We ran DFT (r2SCAN) on intermetallic CaSc$_{3}$Au$_{4}$ in #166 and found that its width of hyperbolic range is 0.00 eV and its mean interband ε2 from 800 to 2500 nm is 30. When BaCaMgAu2 in I-4m2 is calculated with DFT (r2SCAN), the width of hyperbolic range is 0.00 eV and the mean interband ε2 from 800 to 2500 nm is 35. We ran r²SCAN+rVV10 on P1 Si1 Te2 Y4 in #10 and found that its width of hyperbolic range is 0.12 eV and its mean interband ε2 from 800 to 2500 nm is 2.2. We ran DFT (r2SCAN) on Pd$_{6}$Zn$_{5}$Sb (palladium zinc antimonide) in #65 and found that its width of hyperbolic range is 0.00 eV and its mean interband ε2 from 800 to 2500 nm is 41. We ran DFT (r2SCAN) on ScMgPt$_{5}$Si$_{2}$ (scandium magnesium platinum silicide) in #123 and found that its width of hyperbolic range is 0.00 eV and its mean interband ε2 from 800 to 2500 nm is 49. When La$_{12}$AlSi$_{5}$ (lanthanum aluminum silicide) in #71 is calculated with DFT (r2SCAN), the width of hyperbolic range is 0.00 eV and the mean interband ε2 from 800 to 2500 nm is 40. When intermetallic CaAuBi$_{2}$ in #129 is calculated with r²SCAN+rVV10, the width of hyperbolic range is 0.00 eV and the mean interband ε2 from 800 to 2500 nm is 48. We ran DFT (r2SCAN) on Ca5Au4Ge in P4/mmm and found that its width of hyperbolic range is 0.00 eV and its mean interband ε2 from 800 to 2500 nm is 19. When O2 Te1 V1 in #12 is calculated with r²SCAN+U, the width of hyperbolic range is 2.22 eV and the mean interband ε2 from 800 to 2500 nm is 18. When intermetallic LaNi$_{3}$Cu$_{9}$ in #12 is calculated with DFT (r2SCAN), the width of hyperbolic range is 0.00 eV and the mean interband ε2 from 800 to 2500 nm is 46. We ran DFT (r2SCAN) on intermetallic LaPtCu$_{2}$ in #160 and found that its width of hyperbolic range is 0.00 eV and its mean interband ε2 from 800 to 2500 nm is 41. We ran r²SCAN+rVV10 on La4As3Te in Pmmm and found that its width of hyperbolic range is 0.00 eV and its mean interband ε2 from 800 to 2500 nm is 1.3. When intermetallic Pd$_{3}$Au$_{2}$Sn$_{2}$ in #166 is calculated with DFT (r2SCAN), the width of hyperbolic range is 0.00 eV and the mean interband ε2 from 800 to 2500 nm is 26. We ran DFT (r2SCAN) on Y3Ni2Cu9 in Immm and found that its width of hyperbolic range is 0.00 eV and its mean interband ε2 from 800 to 2500 nm is 44. We ran DFT (r2SCAN) on intermetallic Mg$_{5}$Ag$_{2}$ in #72 and found that its width of hyperbolic range is 0.00 eV and its mean interband ε2 from 800 to 2500 nm is 35. When LaPd5P2 in Immm is calculated with DFT (r2SCAN), the width of hyperbolic range is 0.00 eV and the mean interband ε2 from 800 to 2500 nm is 31. When intermetallic Mg$_{2}$Ag$_{8}$Zn in #44 is calculated with DFT (r2SCAN), the width of hyperbolic range is 0.00 eV and the mean interband ε2 from 800 to 2500 nm is 30. When intermetallic TiNb$_{5}$Rh$_{6}$ in #71 is calculated with DFT (r2SCAN), the width of hyperbolic range is 0.00 eV and the mean interband ε2 from 800 to 2500 nm is 61. When Y$_{5}$ZnSi$_{2}$ (yttrium zinc silicide) in #140 is calculated with DFT (r2SCAN), the width of hyperbolic range is 0.00 eV and the mean interband ε2 from 800 to 2500 nm is 37. We ran DFT (r2SCAN) on intermetallic Pd$_{3}$In$_{2}$Ga$_{2}$ in #71 and found that its width of hyperbolic range is 0.00 eV and its mean interband ε2 from 800 to 2500 nm is 23. When intermetallic Sr$_{3}$Pt$_{2}$Al$_{9}$ in #71 is calculated with DFT (r2SCAN), the width of hyperbolic range is 0.00 eV and the mean interband ε2 from 800 to 2500 nm is 32. We ran DFT (r2SCAN) on Mg4NiAg in P4/mmm and found that its width of hyperbolic range is 0.00 eV and its mean interband ε2 from 800 to 2500 nm is 21. When intermetallic Ba$_{2}$ZnSn$_{7}$ in #115 is calculated with DFT (r2SCAN), the width of hyperbolic range is 0.21 eV and the mean interband ε2 from 800 to 2500 nm is 33. When intermetallic Ag$_{5}$Zn$_{6}$Al in #71 is calculated with DFT (r2SCAN), the width of hyperbolic range is 0.00 eV and the mean interband ε2 from 800 to 2500 nm is 32. When intermetallic Pt$_{4}$ZnAl$_{3}$ in #139 is calculated with DFT (r2SCAN), the width of hyperbolic range is 0.00 eV and the mean interband ε2 from 800 to 2500 nm is 14. When intermetallic DyZnTl in #194 is calculated with DFT (r2SCAN), the width of hyperbolic range is 0.16 eV and the mean interband ε2 from 800 to 2500 nm is 37. When intermetallic Zr$_{5}$Cu$_{4}$Zn in #123 is calculated with DFT (r2SCAN), the width of hyperbolic range is 0.00 eV and the mean interband ε2 from 800 to 2500 nm is 39. We ran DFT (r2SCAN) on CaCu$_{2}$Ge (calcium copper germanide) in #194 and found that its width of hyperbolic range is 0.29 eV and its mean interband ε2 from 800 to 2500 nm is 16. When La2MgPt4Si3 in P-4m2 is calculated with DFT (r2SCAN), the width of hyperbolic range is 0.00 eV and the mean interband ε2 from 800 to 2500 nm is 35. When Sc3Rh in Immm is calculated with DFT (r2SCAN), the width of hyperbolic range is 0.00 eV and the mean interband ε2 from 800 to 2500 nm is 28. When Sr3Ag4In4 in Immm is calculated with DFT (r2SCAN), the width of hyperbolic range is 0.00 eV and the mean interband ε2 from 800 to 2500 nm is 33. We ran DFT (r2SCAN) on intermetallic Y$_{2}$Ni$_{3}$ in #43 and found that its width of hyperbolic range is 0.00 eV and its mean interband ε2 from 800 to 2500 nm is 44.